Calculated properties

When F diffusion along the Σ13 (431)[-111] STGB in bcc Mo is calculated with RPBE (remark: the same calculation in r2SCAN missed its lab check), the solute segregation energy from the preferred site in bulk molybdenum (negative for binding) is -2.11 eV.